Relaxed structures from a DFT study of Si on C's site at the 30° Shockley partial in C (Fd-3m)

They can include metastable forms and reference structures, such as a clean host or a free molecule. Learned potentials proposed many of the starting structures, and made any amorphous part.

The defect in the dipole's cell (C575Si, charge -1, net moment 1 μB), relaxed in r2SCAN:
576
Lattice="13.4648 -12.3769 0.6472 12.7765 12.3769 -0.4994 0 0 10.0687" pbc="T T T"
C 7.863 5.917 -0.18
C 10.814 3.852 -0.056
C 16.62 4.382 -0.078
C 16.612 5.912 -0.085
C 9.338 6.43 -0.103
C 18.057 6.43 -0.128
C 9.362 7.982 -0.076
C 9.402 1.783 -0.025
C 13.772 1.801 0.007
C 10.847 2.311 -0.018
C 15.208 2.322 -0.016
C 15.18 3.86 -0.046
C 12.269 4.368 -0.043
C 12.261 5.909 -0.049
C 13.716 6.421 -0.045
C 13.728 7.961 -0.027
C 10.842 8.487 -0.024
C 15.177 8.47 -0.038
C 10.912 10.032 0.041
C 15.203 10.01 0
C 8.116 -0.292 0.132
C 9.506 0.238 0.074
C 12.363 10.544 0.056
C 8.141 -1.854 0.205
C 6.737 -3.943 0.312
C 6.736 -2.456 0.303
C 5.282 -4.431 0.376
C 19.865 -3.964 0.365
C 3.858 -1.861 0.472
C 3.889 -0.282 0.564
C 2.51 0.251 0.629
C 21.599 -1.716 0.686
C 2.631 1.815 0.745
C 25.895 -0.262 0.777
C 24.478 0.271 0.816
C 4.131 2.317 0.805
C 21.575 -0.19 0.907
C 4.161 3.862 0.862
C 21.673 2.391 1
C 21.683 3.911 1.012
C 5.644 4.358 0.975
C 20.235 1.9 1.118
C 8.609 3.842 1.139
C 18.788 4.409 1.109
C 18.783 5.928 1.106
C 7.133 6.433 1.052
C 6.028 -0.437 1.202
C 7.183 1.745 1.154
C 15.945 1.812 1.243
C 8.639 2.295 1.186
C 17.373 2.342 1.197
C 13.003 3.855 1.225
C 17.351 3.877 1.168
C 10.073 4.365 1.181
C 14.45 4.371 1.214
C 10.068 5.912 1.175
C 14.441 5.908 1.208
C 11.534 6.424 1.207
C 15.888 6.421 1.187
C 11.552 7.967 1.232
C 15.894 7.953 1.199
C 13.015 8.479 1.247
C 14.569 -0.255 1.325
C 18.878 -0.188 1.323
C 11.653 0.252 1.329
C 16 0.27 1.296
C 11.591 1.796 1.264
C 13.034 2.314 1.255
C 13.059 10.023 1.296
C 14.508 10.537 1.291
C 11.757 -10.538 1.393
C 13.211 -10.026 1.392
C 13.241 -8.484 1.432
C 14.701 -7.975 1.446
C 11.784 -4.376 1.448
C 13.228 -3.86 1.435
C 13.189 -2.317 1.401
C 10.283 -1.816 1.415
C 14.628 -1.799 1.39
C 10.224 -0.272 1.358
C 7.347 0.203 1.35
C 10.351 -7.959 1.473
C 10.352 -6.428 1.481
C 14.71 -6.43 1.462
C 11.798 -5.913 1.459
C 16.173 -5.92 1.489
C 16.163 -4.37 1.476
C 8.884 -3.884 1.495
C 17.628 -3.849 1.512
C 8.859 -2.346 1.463
C 17.573 -2.292 1.475
C 20.226 0.427 1.477
C 19.118 -6.456 1.615
C 7.456 -5.938 1.56
C 7.45 -4.418 1.556
C 6.012 -1.91 1.551
C 18.986 -1.706 1.578
C 20.606 -4.39 1.686
C 4.561 -3.918 1.66
C 4.578 -2.394 1.675
C 22.102 -3.869 1.815
C 4.741 0.213 1.796
C 22.191 -2.313 1.914
C 1.792 -0.271 1.872
C 0.375 0.26 1.911
C 23.667 -1.821 1.969
C 23.762 -0.249 2.065
C 22.383 0.298 2.129
C 4.866 1.765 2.059
C 22.4 1.864 2.21
C 6.386 2.247 2.303
C 6.386 3.823 2.285
C 20.959 4.423 2.294
C 7.861 5.911 2.344
C 19.504 2.45 2.363
C 19.503 3.936 2.354
C 7.862 4.352 2.359
C 16.623 4.382 2.44
C 16.613 5.913 2.431
C 9.334 6.43 2.417
C 18.059 6.43 2.389
C 9.35 7.984 2.442
C 18.111 0.311 2.531
C 9.393 1.782 2.495
C 13.774 1.801 2.524
C 18.089 1.859 2.461
C 10.844 2.309 2.5
C 15.211 2.322 2.501
C 10.812 3.852 2.462
C 15.182 3.86 2.471
C 12.268 4.367 2.475
C 12.26 5.909 2.469
C 13.716 6.422 2.473
C 13.73 7.962 2.491
C 10.83 8.487 2.494
C 15.182 8.473 2.479
C 15.217 10.015 2.516
C 13.917 -10.549 2.637
C 12.45 -1.805 2.648
C 12.398 -0.26 2.595
C 16.719 -0.237 2.58
C 9.466 0.24 2.605
C 13.83 0.258 2.574
C 10.885 10.033 2.559
C 12.348 10.546 2.576
C 11.055 -10.009 2.681
C 15.389 -10.035 2.658
C 11.073 -8.473 2.712
C 15.424 -8.492 2.705
C 12.522 -7.965 2.701
C 12.526 -6.427 2.713
C 13.979 -5.915 2.714
C 9.615 -4.388 2.741
C 13.964 -4.373 2.703
C 11.052 -3.866 2.707
C 15.416 -3.857 2.712
C 11.019 -2.325 2.673
C 15.369 -2.313 2.674
C 8.118 -1.836 2.727
C 16.807 -1.788 2.678
C 8.024 -0.301 2.66
C 16.899 -7.988 2.752
C 8.183 -6.438 2.795
C 16.909 -6.436 2.768
C 9.626 -5.919 2.752
C 18.381 -5.924 2.833
C 18.378 -4.36 2.811
C 6.718 -3.901 2.834
C 6.703 -2.355 2.825
C 5.28 -4.422 2.894
C 19.858 -3.832 2.88
C 19.853 -2.256 2.87
C 3.893 -1.86 2.987
C 21.42 -1.772 3.135
C 3.995 -0.302 3.068
C 2.557 0.246 3.129
C 20.273 0.428 3.176
C 25.881 -0.261 3.306
C 21.593 -0.218 3.338
C 24.462 0.27 3.345
C 2.643 1.811 3.256
C 4.136 2.31 3.317
C 4.164 3.861 3.376
C 20.256 1.901 3.541
C 21.68 2.397 3.499
C 21.686 3.915 3.524
C 5.645 4.358 3.49
C 18.787 4.411 3.637
C 18.783 5.93 3.632
C 7.121 6.447 3.559
C 7.161 1.737 3.681
C 8.632 2.289 3.706
C 17.37 2.348 3.722
C 8.604 3.839 3.658
C 13.003 3.855 3.741
C 17.348 3.881 3.693
C 10.07 4.364 3.699
C 14.449 4.371 3.731
C 10.064 5.914 3.692
C 14.44 5.907 3.724
C 11.531 6.424 3.724
C 15.887 6.421 3.704
C 11.546 7.968 3.748
C 15.893 7.951 3.717
C 14.563 -0.254 3.848
C 18.961 -0.201 3.757
C 11.656 0.252 3.838
C 15.992 0.269 3.822
C 11.592 1.796 3.779
C 15.941 1.814 3.765
C 13.034 2.314 3.771
C 13.011 8.479 3.762
C 13.054 10.023 3.807
C 14.508 10.537 3.802
C 11.752 -10.54 3.916
C 13.208 -10.026 3.912
C 13.239 -8.484 3.95
C 13.184 -2.318 3.917
C 10.284 -1.816 3.926
C 14.619 -1.801 3.906
C 10.23 -0.271 3.864
C 7.27 0.201 3.935
C 10.352 -7.957 3.989
C 14.701 -7.974 3.963
C 10.353 -6.427 3.998
C 14.709 -6.43 3.978
C 11.798 -5.913 3.976
C 16.172 -5.918 4.006
C 11.782 -4.376 3.965
C 16.16 -4.369 3.991
C 8.885 -3.884 4.006
C 13.225 -3.86 3.951
C 17.625 -3.846 4.027
C 8.86 -2.346 3.974
C 17.587 -2.294 3.974
C 19.073 -1.745 4.011
C 19.117 -6.451 4.13
C 7.456 -5.938 4.07
C 7.451 -4.419 4.063
C 20.592 -4.36 4.198
C 4.557 -3.921 4.182
C 4.568 -2.401 4.212
C 5.986 -1.907 4.162
C 22.078 -3.862 4.334
C 22.108 -2.311 4.416
C 1.802 -0.272 4.378
C 4.662 0.219 4.38
C 0.383 0.259 4.416
C 23.613 -1.814 4.47
C 5.972 -0.434 4.526
C 23.698 -0.249 4.592
C 4.845 1.775 4.588
C 22.254 0.295 4.652
C 22.356 1.853 4.726
C 6.378 2.259 4.822
C 6.381 3.827 4.802
C 20.961 4.414 4.81
C 19.536 2.347 4.876
C 19.521 3.892 4.867
C 7.858 4.356 4.873
C 7.855 5.921 4.857
C 16.611 5.914 4.949
C 9.329 6.435 4.932
C 18.056 6.431 4.907
C 18.205 0.299 5.027
C 9.402 1.782 5.009
C 13.77 1.802 5.041
C 18.113 1.834 4.965
C 10.847 2.31 5.016
C 15.206 2.323 5.017
C 10.814 3.853 4.978
C 15.179 3.862 4.988
C 12.268 4.368 4.991
C 16.619 4.386 4.957
C 12.26 5.909 4.986
C 13.715 6.421 4.989
C 9.339 7.991 4.961
C 13.727 7.96 5.007
C 10.822 8.49 5.007
C 15.177 8.47 4.996
C 15.204 10.01 5.033
C 12.39 -0.261 5.113
C 16.753 -0.243 5.078
C 9.506 0.237 5.108
C 13.821 0.258 5.091
C 10.868 10.033 5.063
C 12.342 10.546 5.08
C 13.921 -10.55 5.151
C 11.037 -10.02 5.199
C 15.391 -10.037 5.172
C 11.064 -8.479 5.23
C 15.425 -8.494 5.22
C 12.518 -7.969 5.218
C 12.524 -6.429 5.23
C 13.976 -5.916 5.231
C 13.96 -4.374 5.218
C 11.049 -3.866 5.224
C 15.41 -3.858 5.224
C 11.014 -2.325 5.191
C 15.364 -2.312 5.176
C 8.141 -1.855 5.239
C 12.445 -1.805 5.164
C 16.805 -1.79 5.175
C 8.116 -0.293 5.167
C 16.898 -7.991 5.268
C 8.18 -6.438 5.313
C 16.906 -6.438 5.283
C 9.624 -5.92 5.27
C 18.377 -5.925 5.348
C 9.612 -4.387 5.258
C 18.367 -4.362 5.326
C 6.737 -3.943 5.347
C 6.737 -2.456 5.338
C 5.283 -4.43 5.41
C 19.844 -3.827 5.396
C 19.824 -2.25 5.367
C 3.858 -1.861 5.506
C 3.89 -0.282 5.598
C 21.367 -1.767 5.684
C 2.51 0.251 5.663
C 25.885 -0.263 5.808
C 24.465 0.267 5.848
C 2.631 1.815 5.779
C 4.13 2.317 5.838
C 21.504 -0.223 5.928
C 4.16 3.863 5.895
C 21.666 2.385 6.033
C 21.68 3.909 6.046
C 5.642 4.359 6.007
C 18.787 4.41 6.144
C 18.783 5.929 6.141
C 7.118 6.449 6.073
C 6.028 -0.437 6.237
C 7.183 1.745 6.188
C 20.227 1.897 6.15
C 8.639 2.294 6.219
C 17.37 2.348 6.227
C 8.609 3.841 6.171
C 17.348 3.881 6.2
C 10.072 4.366 6.214
C 14.449 4.371 6.248
C 10.066 5.915 6.207
C 14.44 5.908 6.242
C 11.532 6.425 6.239
C 15.888 6.422 6.221
C 15.894 7.954 6.233
C 18.872 -0.207 6.326
C 15.993 0.271 6.325
C 11.591 1.796 6.298
C 15.941 1.814 6.273
C 13.033 2.314 6.289
C 13.003 3.855 6.259
C 11.547 7.969 6.261
C 13.011 8.479 6.276
C 13.053 10.024 6.32
C 14.505 10.537 6.319
C 11.752 -10.542 6.427
C 13.208 -10.028 6.426
C 13.184 -2.318 6.431
C 10.283 -1.816 6.449
C 14.618 -1.8 6.416
C 10.224 -0.272 6.392
C 14.563 -0.254 6.354
C 7.347 0.203 6.385
C 11.653 0.252 6.364
C 13.238 -8.486 6.465
C 10.349 -7.961 6.508
C 14.699 -7.976 6.48
C 10.351 -6.429 6.515
C 14.706 -6.433 6.495
C 11.797 -5.915 6.493
C 16.166 -5.923 6.522
C 11.782 -4.377 6.482
C 16.149 -4.376 6.504
C 8.884 -3.884 6.53
C 13.224 -3.861 6.468
C 17.6 -3.854 6.535
C 8.859 -2.346 6.497
C 17.535 -2.301 6.458
C 18.981 -1.774 6.482
C 20.209 0.42 6.507
C 19.112 -6.452 6.647
C 7.456 -5.937 6.595
C 7.45 -4.418 6.591
C 6.012 -1.91 6.586
C 20.582 -4.356 6.712
C 4.561 -3.918 6.694
C 4.578 -2.394 6.709
C 4.741 0.213 6.83
C 22.074 -3.857 6.86
C 1.791 -0.271 6.903
C 0.372 0.259 6.942
C 22.117 -2.311 6.96
C 23.63 -1.82 6.978
C 23.745 -0.254 7.091
C 4.866 1.765 7.093
C 22.362 0.281 7.157
C 22.391 1.853 7.237
C 6.386 2.248 7.336
C 6.385 3.823 7.316
C 20.958 4.421 7.328
C 19.501 2.446 7.395
C 19.502 3.933 7.388
C 7.862 4.351 7.385
C 7.862 5.91 7.365
C 9.334 6.432 7.447
C 18.059 6.43 7.424
C 18.097 0.311 7.534
C 9.393 1.782 7.529
C 18.084 1.857 7.478
C 10.844 2.309 7.534
C 15.21 2.322 7.534
C 10.812 3.852 7.495
C 15.181 3.86 7.505
C 12.268 4.368 7.508
C 16.622 4.382 7.473
C 12.26 5.909 7.502
C 16.613 5.913 7.466
C 13.716 6.422 7.506
C 9.352 7.987 7.476
C 13.729 7.963 7.523
C 10.833 8.489 7.522
C 15.182 8.473 7.511
C 15.215 10.015 7.547
C 12.398 -0.26 7.63
C 16.705 -0.235 7.601
C 9.467 0.24 7.639
C 13.829 0.258 7.607
C 13.774 1.801 7.558
C 10.894 10.033 7.578
C 12.351 10.545 7.594
C 13.916 -10.551 7.67
C 11.05 -10.015 7.712
C 15.387 -10.037 7.691
C 11.07 -8.477 7.746
C 15.421 -8.495 7.739
C 12.519 -7.967 7.735
C 12.524 -6.428 7.747
C 13.976 -5.917 7.748
C 13.96 -4.375 7.736
C 11.052 -3.866 7.741
C 15.408 -3.859 7.742
C 11.019 -2.326 7.708
C 15.354 -2.313 7.692
C 19.627 -2.293 7.743
C 12.451 -1.805 7.682
C 16.777 -1.789 7.684
C 8.024 -0.301 7.695
C 16.894 -7.992 7.786
C 8.183 -6.439 7.83
C 16.901 -6.443 7.801
C 9.626 -5.92 7.787
C 9.615 -4.389 7.776
C 18.353 -4.377 7.838
C 8.118 -1.836 7.761
C 18.367 -5.933 7.864
C 5.28 -4.422 7.928
C 6.718 -3.901 7.868
C 19.799 -3.822 7.88
C 6.703 -2.355 7.859
C 3.892 -1.86 8.02
C 3.994 -0.302 8.102
C 2.556 0.245 8.162
C 20.265 0.411 8.196
C 21.542 -1.742 8.277
C 25.881 -0.262 8.334
C 2.642 1.81 8.29
C 21.602 -0.224 8.393
C 24.462 0.269 8.374
C 4.135 2.309 8.351
C 4.162 3.858 8.409
C 21.677 2.392 8.53
C 5.644 4.356 8.522
C 20.253 1.89 8.571
C 21.685 3.912 8.557
C 7.132 6.435 8.572
C 18.917 -0.185 8.732
C 7.161 1.738 8.715
C 8.632 2.289 8.739
C 8.605 3.839 8.689
C 17.349 3.878 8.725
C 10.072 4.364 8.732
C 18.788 4.409 8.671
C 10.067 5.912 8.724
C 18.783 5.928 8.666
C 15.887 6.421 8.739
C 11.593 1.796 8.814
C 15.942 1.813 8.799
C 13.035 2.314 8.806
C 17.37 2.342 8.752
C 13.003 3.855 8.775
C 14.45 4.37 8.765
C 14.44 5.907 8.758
C 11.534 6.424 8.757
C 11.553 7.968 8.779
C 15.892 7.951 8.751
C 13.015 8.479 8.794
C 13.058 10.022 8.837
C 14.509 10.536 8.834
C 11.751 -10.54 8.947
C 13.207 -10.027 8.945
C 14.623 -1.799 8.94
C 18.924 -1.695 8.86
C 10.231 -0.27 8.899
C 14.563 -0.254 8.883
C 11.657 0.252 8.873
C 15.99 0.269 8.854
C 13.238 -8.485 8.984
C 10.351 -7.959 9.023
C 14.699 -7.975 8.998
C 10.353 -6.428 9.032
C 14.707 -6.431 9.013
C 11.798 -5.914 9.011
C 16.168 -5.922 9.041
C 11.783 -4.376 9
C 16.156 -4.372 9.026
C 8.885 -3.884 9.041
C 13.226 -3.86 8.987
C 8.861 -2.346 9.009
C 13.188 -2.318 8.953
C 17.53 -2.283 8.975
C 10.285 -1.816 8.961
C 7.27 0.201 8.969
C 7.456 -5.939 9.104
C 7.451 -4.419 9.098
C 17.614 -3.848 9.054
C 19.115 -6.456 9.159
C 20.606 -4.387 9.216
C 4.557 -3.921 9.216
C 4.567 -2.401 9.245
C 5.986 -1.907 9.196
C 22.112 -3.861 9.374
C 1.803 -0.272 9.41
C 4.661 0.219 9.414
C 0.385 0.258 9.449
C 22.249 -2.291 9.468
C 23.694 -1.818 9.511
C 5.972 -0.434 9.56
C 23.722 -0.246 9.626
C 4.845 1.775 9.622
C 22.278 0.317 9.687
C 22.365 1.862 9.758
C 6.382 3.828 9.836
C 20.961 4.412 9.844
C 6.379 2.26 9.857
C 19.538 2.341 9.909
C 19.522 3.889 9.901
C 7.861 4.356 9.906
C 18.114 1.829 10
C 12.392 -0.261 10.149
C 16.754 -0.241 10.116
C 13.824 0.257 10.127
C 18.199 0.298 10.055
C 13.921 -10.551 10.184
C 11.042 -10.015 10.232
C 15.39 -10.038 10.206
C 11.017 -2.325 10.226
C 15.373 -2.31 10.223
C 12.449 -1.805 10.201
C 16.814 -1.782 10.218
C 11.068 -8.477 10.264
C 15.424 -8.496 10.255
C 12.519 -7.967 10.252
C 16.895 -7.995 10.302
C 8.181 -6.439 10.347
C 12.525 -6.427 10.265
C 16.904 -6.446 10.318
C 9.625 -5.92 10.304
C 13.978 -5.915 10.266
C 9.612 -4.387 10.293
C 13.965 -4.373 10.255
C 11.051 -3.866 10.259
C 15.417 -3.856 10.263
Si 19.939 -2.185 10.266
C 18.368 -5.939 10.381
C 18.371 -4.388 10.362
